First-principles data

TM run on NiPdHf3Si3 (space group Amm2), neutral Pd_{Hf} defect (next to 6 Hf, 4 Pd and 5 Si), 48-atom cell, chemical potentials of the pure elements (remark: doubtful: it includes the strain energy of another functional's geometry) finished: formation enthalpy = 1.71 eV